Computed values

DFT-PBEsol gives AsGa₂P [Ima2] a total-energy difference E − E(ordered P4̄m2) of 0.826 meV atom⁻¹.